Computed values

Q: What does Boltzmann equation in the hybrid HSE06 give for tetragonal Hf<sub>2</sub>TiO<sub>6</sub> (P4<sub>2</sub>/mnm, tetragonal) (temperature: 300)?
A: The HSE06 lattice thermal conductivity κ<sub>lat</sub> at 300 K, averaged over x, y and z is 7.4 W/(m K), the lowest directional lattice thermal conductivity at 300 K from the Boltzmann transport equation with HSE06 is 7.08 W/(m K), the κ<sub>L</sub> anisotropy (max/min) at 300 K from the HSE06 phonon BTE is 1.14, the mean relative phonon linewidth at 300 K (BTE, HSE06) is 3.14 % and the wave-like tunneling fraction of κ<sub>L</sub> at 300 K from the Boltzmann transport equation with HSE06 is 7.81 %.

Task: estimate the Boltzmann equation in the hybrid HSE06 result for tetragonal ZnGa<sub>2</sub>GeN<sub>4</sub> (I-4, tetragonal) (temperature: 300).
Answer: HSE06 lattice thermal conductivity κ<sub>lat</sub> at 300 K, averaged over x, y and z 88.6 W/(m K), lowest directional lattice thermal conductivity at 300 K from the Boltzmann transport equation with HSE06 86.87 W/(m K), κ<sub>L</sub> anisotropy (max/min) at 300 K from the HSE06 phonon BTE 1.03, mean relative phonon linewidth at 300 K (BTE, HSE06) 0.32 % and wave-like tunneling fraction of κ<sub>L</sub> at 300 K from the Boltzmann transport equation with HSE06 0.13 %

Task: estimate the Boltzmann equation in the hybrid HSE06 result for calcite-type AlBO3 (R-3c) (temperature: 300).
Answer: HSE06 lattice thermal conductivity κ<sub>lat</sub> at 300 K, averaged over x, y and z 42.2 W/(m K), lowest directional lattice thermal conductivity at 300 K from the Boltzmann transport equation with HSE06 40.64 W/(m K), κ<sub>L</sub> anisotropy (max/min) at 300 K from the HSE06 phonon BTE 1.06, mean relative phonon linewidth at 300 K (BTE, HSE06) 0.56 % and wave-like tunneling fraction of κ<sub>L</sub> at 300 K from the Boltzmann transport equation with HSE06 1.09 %

Task: estimate the Boltzmann equation in the hybrid HSE06 result for PtSiS (Pca21) (temperature: 300).
Answer: HSE06 lattice thermal conductivity κ<sub>lat</sub> at 300 K, averaged over x, y and z 40.7 W/(m K), lowest directional lattice thermal conductivity at 300 K from the Boltzmann transport equation with HSE06 31.42 W/(m K), κ<sub>L</sub> anisotropy (max/min) at 300 K from the HSE06 phonon BTE 1.53, mean relative phonon linewidth at 300 K (BTE, HSE06) 0.21 % and wave-like tunneling fraction of κ<sub>L</sub> at 300 K from the Boltzmann transport equation with HSE06 0.13 %

Task: estimate the Boltzmann equation in the hybrid HSE06 result for GaN (P42/mnm) (temperature: 300).
Answer: HSE06 lattice thermal conductivity κ<sub>lat</sub> at 300 K, averaged over x, y and z 156.3 W/(m K), lowest directional lattice thermal conductivity at 300 K from the Boltzmann transport equation with HSE06 140.07 W/(m K), κ<sub>L</sub> anisotropy (max/min) at 300 K from the HSE06 phonon BTE 1.35, mean relative phonon linewidth at 300 K (BTE, HSE06) 0.54 % and wave-like tunneling fraction of κ<sub>L</sub> at 300 K from the Boltzmann transport equation with HSE06 0.10 %
Experiment gives GaN (phase not stated) a thermal conductivity of 2.3 W/(cm K) (single crystal, approximate value, dislocation density below mid 10^6).

Task: estimate the Boltzmann equation in the hybrid HSE06 result for AuSbS2 (C2/c) (temperature: 300) (remark: relaxed again to a volume 11% larger than its try's).
Answer: HSE06 lattice thermal conductivity κ<sub>lat</sub> at 300 K, averaged over x, y and z 0.66 W/(m K), lowest directional lattice thermal conductivity at 300 K from the Boltzmann transport equation with HSE06 0.43 W/(m K), κ<sub>L</sub> anisotropy (max/min) at 300 K from the HSE06 phonon BTE 2.48, mean relative phonon linewidth at 300 K (BTE, HSE06) 2.30 % and wave-like tunneling fraction of κ<sub>L</sub> at 300 K from the Boltzmann transport equation with HSE06 13.00 %

Q: What does Boltzmann equation in the hybrid HSE06 give for cubic RuSeS (P2<sub>1</sub>3, cubic) (temperature: 300)?
A: The HSE06 lattice thermal conductivity κ<sub>lat</sub> at 300 K, averaged over x, y and z is 30.9 W/(m K), the lowest directional lattice thermal conductivity at 300 K from the Boltzmann transport equation with HSE06 is 30.88 W/(m K), the κ<sub>L</sub> anisotropy (max/min) at 300 K from the HSE06 phonon BTE is 1.00, the mean relative phonon linewidth at 300 K (BTE, HSE06) is 0.23 % and the wave-like tunneling fraction of κ<sub>L</sub> at 300 K from the Boltzmann transport equation with HSE06 is 0.48 %.